Computed values

## MgBa2TeO6 (Fm-3m), on the lattice of MgPb2TeO6
HSE06 results
calculated band gap: 3.92 eV

## Lu4PdGe8 (Pmm2), at 10 GPa
PBEsol results
calculated band gap: 0.00 eV